Computed values

Within AM05, Pd<sub>5</sub>PtCu<sub>2</sub> (I4/mmm) (remark: doubtful: it includes the strain energy of another functional's geometry) is found to have an energy of mixing from Pt3Cu and Pd3Cu in the P4/mmm structure of -7.089 meV/atom.